DFT results

BaAgAs (P63/mmc), neutral As vacancy, 24-atom cell / HSEsol / calculated HOMO-LUMO gap: 0.000 eV
CoCrCu (No. 44), (0 1 0) surface plane, 8.7 Å thick film / DFT-PBE (remark: doubtful) / DOS within ~0.2 eV of EF: 1.466 states/eV per atom